First-principles data

We ran SevenNet-l3i5+D3(BJ) (machine-learned potential) on O6 Os1 Rb2 Sr1 [#225] and found that its lowest zone-center optical phonon frequency (negative if imaginary) is 69.05 cm-1. When As2 Cd1 Pb2 [#166] (using the CdSn2As2 cell parameters) is calculated with r²SCAN+rVV10 (remark: without LO-TO splitting), the highest-frequency Γ mode without LO–TO splitting is 182 cm-1.